Calculations on a (100)-oriented YIr<sub>2</sub>GaSi surface (P4/nmm) (6.1 Å film) with GGA-PBEsol yield a near-Fermi-level density of states (DOS, window half-width ≈ 0.2 eV) of 0.484 states/eV per atom. With MS0, we obtain for the (110) surface of Au8Sb (I4/mmm) (12.6 Å film) a near-Fermi-level density of states (DOS, window half-width ≈ 0.2 eV) of 0.383 states/eV per atom. With r²SCAN, we obtain for a (11-20) surface slab of V<sub>2</sub>IrC (about 7 Å thick (on the ordered crystal's own axes), with Cu for the outermost Ir) a near-Fermi-level density of states (DOS, window half-width ≈ 0.2 eV) of 0.759 states/eV per atom. Calculations on the (311) surface plane of auricupride (AuCu<sub>3</sub>) (6.7 Å film) with vdW-DF3-opt2 yield a near-Fermi-level density of states (DOS, window half-width ≈ 0.2 eV) of 0.290 states/eV per atom. Calculations on WPt<sub>5</sub> (Cmmm) with r2SCAN+SOC yield a near-Fermi-level density of states (DOS, window half-width ≈ 0.2 eV) of 0.810 states/eV per atom. With v2-sregTM, we obtain for a (11-20)-oriented MgSc<sub>2</sub>O surface (R3m) (6.4 Å film) a near-Fermi-level density of states (DOS, window half-width ≈ 0.2 eV) of 0.917 states/eV per atom. Calculations on a (11-20)-oriented Sc<sub>4</sub>PtNi<sub>2</sub>Au surface (R-3m) (11.4 Å film) with HSE yield a near-Fermi-level density of states (DOS, window half-width ≈ 0.2 eV) of 0.520 states/eV per atom. Calculations on Sc<sub>2</sub>N (R-3m) with r²SCAN yield a near-Fermi-level density of states (DOS, window half-width ≈ 0.2 eV) of 0.765 states/eV per atom.